Simulation summary

formula, case, method, remark, result
free-standing (010) slab of polar orthorhombic (Pca21) Hf0.5Zr0.5O2 with 4 cation layers, "polar axis [001], Hf planes alternating with Zr planes, O → 2 F substitution at a coverage of 2 per 27 Å² on each surface", one-shot HSE06 on r2SCAN+rVV10 orbitals and geometries, not checked against measurements; it may have no barrier to the lower form; only metastable; the k-mesh can miss a band edge, "electron affinity (from the bulk band edge, face with the higher vacuum level) 4.92 eV; electron affinity (from the bulk band edge, face with the lower vacuum level) 2.82 eV"
freestanding anatase (I41/amd) TiO2 (112) slab with 6 cation layers, "under +2% biaxial strain, clean surfaces", HSE06 on r2SCAN+rVV10 geometries, not checked against measurements; the k-mesh can miss a band edge, "electron affinity (from the bulk band edge, mean of both faces) 5.24 eV"
free-standing (011) slab of polar orthorhombic (Pca21) ZrO2 with 8 cation layers, "polarization along c, H2O adsorbed on both sides, 5 per side per 38 Å² surface cell", r2SCAN+rVV10, not checked against measurements; some molecules are loosely bound and turn easily; sensitive to the arrangement of H; the k-mesh can miss a band edge, "electron affinity (from the bulk band edge, polarization's positive face) 0.85 eV; electron affinity (from the bulk band edge, polarization's negative face) 2.92 eV"
free-standing (111) slab of monoclinic (P21/c) HfO2 with 5 cation layers, NH-for-O exchange at a coverage of 2 per 49 Å² on each surface, r2SCAN+rVV10, not checked against measurements; sensitive to the arrangement of H; the k-mesh can miss a band edge, "electron affinity (from the bulk band edge, mean of both faces) 1.78 eV"
a free-standing (110) film of 12 cation layers cut from rock salt (Fm-3m) GaN, bare, r2SCAN+rVV10, not checked against measurements; it may have no barrier to the lower form; only metastable; the k-mesh can miss a band edge, "electron affinity (from the bulk band edge, mean of both faces) 4.55 eV"
10-cation-layer free-standing (11-20) slab of hexagonal wurtzite ZnO (P63mc), H2O coverage of 1 per 29 Å² on each side, one-shot HSE06 on r2SCAN+rVV10 orbitals and geometries, not checked against measurements; sensitive to the arrangement of H; the k-mesh can miss a band edge, "electron affinity (from the bulk band edge, mean of both faces) 4.82 eV"
free-standing fluorite (Fm-3m) CeO2(110) slab with 8 cation layers, "relaxed in-plane lattice parameters, as-cut surface areas, clean surfaces", one-shot HSE06 on r2SCAN+rVV10 orbitals and geometries, not checked against measurements; one-shot gaps come out too wide in this compound; the k-mesh can miss a band edge, electron affinity (mean of both faces) 1.63 eV; calculated band gap (counting any surface states) 4.20 eV
unsupported (110) slab of rutile SnO2 (space group P42/mnm) containing 4 cation layers, "2×1 cell, with 2 × (O replaced by 2 F) on each face per 43 Å² cell", one-shot HSE06 on r2SCAN+rVV10 orbitals and geometries, not checked against measurements; a one-shot gap may be too wide; the k-mesh can miss a band edge, electron affinity (mean of both faces) 7.61 eV; calculated band gap (counting any surface states) 3.23 eV